First-principles data

Compound, Symmetry, Case, Theory, Remark, Result
rutile-phase TiO2 containing 2 Al in place of Ti and 1 vacant O site per 8 formula units, -, "(110) epilayer, +1% biaxial strain, most stable atomic arrangement identified, sp. gr. Cm, ideal rutile crystal axes chosen so that a ≤ b", LDA, the same calculation in PBEsol on the r2SCAN+rVV10 structure missed its lab check, ε∞ along a 5.70; high-frequency dielectric constant along b 5.70; optical dielectric constant along the c axis 6.61
Si(111) with one H bonded to every outermost Si atom, -, "etch step (*Si)3SiH + HF(g) + NH3(g) → (*Si)3SiF + H2(g) + NH3(g) (HF replacing H, with NH3 as the proton's relay), 1.15 nm² supercell", ωB97M-V//r²SCAN+rVV10, not checked against measurements, "E_ads of both molecules together before reaction (negative if bound) -0.79 eV; energy change of reaction, separated reactants to products after desorption -0.94 eV; reaction energy to the adsorbed products, referenced to the separated reactants, excluding desorption -1.16 eV; ΔE_des for both gaseous products 0.22 eV"
bare TiN(100), -, "reaction Ru(dmbd)(CO)3 → Ru(CO)3* + dmbd* (Ru(dmbd)(CO)3 = tricarbonyl(2,3-dimethylbutadiene)ruthenium) at a full inhibitor layer of butanethiol (bound by BuSH → C4H9S* + ½ H2; 5.6 per nm²), less one molecule per cell,, 1.78 nm² cell, gas at 10 Pa", transition-state theory on rev-vdW-DF2//r²SCAN+rVV10, "not checked against measurements; from a constrained structure, not a true saddle; its electronic state is in doubt; the final products' energy is unknown; the inhibitors move aside, over an unknown barrier; the reference layer relaxed to a lower form; with estimated vibrations", "log10 of the site-normalised net rate (s⁻¹) at 150 °C, parallel reactions not considered -59.4; log10 of the site-normalised net rate (s⁻¹) at 250 °C, parallel reactions not considered -48.7; log10 of the site-normalised net rate (s⁻¹) at 350 °C, parallel reactions not considered -41.4"
single Cu adatom on a single pseudomorphic layer of Au on Ru(0001), -, -, PBEsol, the same calculation in r2SCAN+rVV10 missed its lab check on metal adatoms; the added element's arrangement is assumed, energy change on adsorbing an isolated atom on the surface (negative if bound) -2.782 eV
Gd in place of Hf at the 180° domain wall on (100) in polar orthorhombic (Pca21) HfO2, -, "with the tetragonal pattern reversed and the polar layers in register, charge -1, defect at (0, 0, 0) of the non-polar parent's cell, one defect per 51 Å² of wall", LDA on r²SCAN+rVV10 geometries, "not checked against measurements; uncorrected for its images' field, which can attract the wall", defect–domain-wall binding energy (positive = attractive) 0.199 eV; magnitude of ΔE between the domains on either side of the wall 0.002 eV
amorphous InGaZnO4 with 6.9 OH/nm², -, "tricarbonyl(trimethylenemethane)ruthenium adsorbed, surface cell area 1.16 nm²", r²SCAN+rVV10, one patch of a glass that a learned potential made; the slab has a lower form, "change in the cell's dipole moment on adsorption (positive if its positive end points outward) -0.08 e Å; ZPVE contribution to the adsorption energy 0.02 eV; entropy change on adsorption (harmonic approximation, 250 °C, 1 bar) -176 J/(mol K)"
amorphous In-Ga-Zn oxide (In:Ga:Zn = 3:1:1), -, "In atom (bonded to 5 O; 2.56 Å from the defect) at interstitial H (charge -1; as H on metal; nearest metals Zn at 1.6 Å, Zn at 1.7 Å, In at 2.6 Å, In at 2.7 Å and In at 3.5 Å)", r2SCAN, "such values missed their lab check, which had only other elements; a learned potential made the glass; usually not the lowest form at this charge; includes a lasting rearrangement of the glass", ¹¹⁵In quadrupolar coupling constant C_Q -316 MHz; ηQ 0.22
RhScSi, "Pnma, No. 62", "after r2SCAN structural relaxation, unit cell with b < a < c", HSE06 + Boltzmann transport with a constant relaxation time, the same calculation in r2SCAN missed its lab check on Hall coefficients for a constant mean free path; the mean Hall coefficient's sign depends on the scattering that is assumed, "initial slope dρ_H/dB of the ordinary Hall resistivity for B ∥ a at 295 K (negative if electron-like) 3.35 ×10⁻¹⁰ m³/C; low-field ordinary Hall constant at 295 K for a field applied along the b direction (positive if hole-like) 2.45 ×10⁻¹⁰ m³/C; low-field ordinary Hall coeff. (295 K, B ∥ c, n-type negative) -2.81 ×10⁻¹⁰ m³/C; ordinary RH at 295 K (low-field limit, directional average, negative if electron-like) 0.998 ×10⁻¹⁰ m³/C"
In-Ga-O in the amorphous phase (In:Ga at. ratio 1:1), -, "O atom (bonded to 1 In and 2 Ga; 3.11 Å from the defect) at an O vacancy (charge 0; the missing O was bonded to 1 In and 3 Ga; nearest metals In at 1.5 Å, Ga at 1.6 Å, Ga at 2.7 Å, Ga at 2.7 Å and Ga at 3.1 Å)", r2SCAN, such values missed their lab check; a learned potential made the glass; includes a lasting rearrangement of the glass, nuclear quadrupole coupling constant C_Q of ¹⁷O 4.24 MHz; ηQ 0.60
CaF2-type NiSi2, -, "orientation-averaged, single crystal, diffuse surface scattering (p = 0)", RPBE + a Boltzmann size-effect model, not checked against measurements; its bulk resistivity comes from a calculation that missed its lab check, "295 K resistivity of a square nanowire, 5 nm × 5 nm cross-section 37.2 μΩ-cm; 295 K resistivity of a square nanowire, 10 nm × 10 nm cross-section 24.3 μΩ-cm; 295 K resistivity of a square nanowire, 20 nm × 20 nm cross-section 17.7 μΩ-cm; 295 K resistivity of a square nanowire, 50 nm × 50 nm cross-section 13.9 μΩ-cm"
polar orthorhombic (Pca21) Hf0.5Zr0.5O2 with Ce on 12.5% of the cation sites, -, "zero stress, single Hf14Zr14Ce4O64 SQS, single domain, axis 1 ∥ long axis, axis 3 ∥ P (fluorite reference)", r2SCAN, not checked against measurements, 33 component of the piezoelectric stress tensor e -1.47 C m⁻²; 31 component of the piezoelectric stress tensor e -1.75 C m⁻²; 32 component of the piezoelectric stress tensor e -1.56 C m⁻²; 15 component of the piezoelectric stress tensor e -0.23 C m⁻²; 24 component of the piezoelectric stress tensor e 0.66 C m⁻²
β-Si3N4, -, "O-C pair (O_N–C_Si), charge +1, Cs symmetry, local vibrational mode: the 3rd highest of 3, in a phonon gap", PBEsol at r²SCAN's lattice, "its lab check passed, but had no case like this; may lie within the host's longitudinal optical band", ω_harm 742 cm^-1
gaseous AlMe(OH)2⁻, -, "doublet, anion of: dihydroxo(methyl)aluminium", ωB97X-D3(BJ), the ion is at best metastable, zero-point energy 1.671 eV
amorphous indium gallium zinc oxide with an atomic ratio of In:Ga:Zn = 3:1:2, -, "Zn atom (bonded to 4 O; 2.90 Å from the defect) at an O vacancy holding one H (charge +1; as H on metal; the missing O was bonded to 2 In, 1 Ga and 1 Zn; nearest metals In at 2.0 Å, In at 2.2 Å, Ga at 2.3 Å, Zn at 2.9 Å and Ga at 3.3 Å)", r2SCAN, "not checked against measurements; a learned potential made the glass; without the cell's charged background, about 0.2 eV higher per unit of positive charge; with the core hole its sign may differ", "initial-state Zn 1s core-level binding energy shift relative to the Zn average in the defect-free film 0.20 eV; Zn 1s binding energy shift in the initial-state approximation, relative to the same atom without the defect -0.22 eV"
SiCl3* dissociation to SiCl2* + Cl* at the (0001) surface of cobalt, -, -, rev-vdW-DF2, this method missed its lab check, energy barrier for the surface reaction from the adsorbed initial state 0.07 eV
clean Cu(111), -, "surface Cu atom (bonded to H and 9 Cu, and to Ge of the adsorbate; 0.1 Å above the adsorbate-free surface's top heavy atom; one of 2 alike) beside reacted Ge2H6 (split into Ge2H5 (on Cu) and H (on Cu)), θ = 1.14 nm⁻²", r²SCAN ΔSCF on r²SCAN+rVV10 geometries, "its lab check passed, but had no case like this; other products may be lower", "BE(Cu 2p3/2) relative to the Fermi edge with single-line experimental calibration 932.97 eV; Cu 2p3/2 binding energy shift relative to the substrate peak 0.16 eV; Cu 2p3/2 XPS shift due to initial-state effects, measured from the substrate's own peak 0.20 eV; screening component of the substrate-referenced copper 2p3/2 binding-energy shift -0.04 eV"